With one-shot HSE06 on r2SCAN+rVV10 orbitals and geometries, we obtain for a free-standing (100) film of 6 cation layers cut from monoclinic (P21/c) HfO2 (with 3 H2O taken up on each face per 27 Å² cell) (remark: not checked against measurements; some molecules are loosely bound and turn easily; sensitive to the arrangement of H; the k-mesh can miss a band edge) an electron affinity from the bulk band edge for the surface with the higher vacuum level of 2.72 eV and an EA (bulk band edge, lower-vacuum-level surface) of 1.48 eV.

Calculations on a free-standing Hf₀.₅Zr₀.₅O₂ slab (parent phase: polar orthorhombic Pca21, orientation: (111), cation layers: 5) (polar direction c, Hf/Zr/Hf/Zr plane sequence, each surface loses 2 O and gains as many NH per 45 Å² cell) with r2SCAN+rVV10 (remark: not checked against measurements; sensitive to the arrangement of H; the k-mesh can miss a band edge) yield a depth of the bulk conduction band minimum below the vacuum level of the positive polar face of 0.88 eV and an electron affinity E_vac − E_C (bulk E_C, surface with negative bound polarization charge) of 2.37 eV.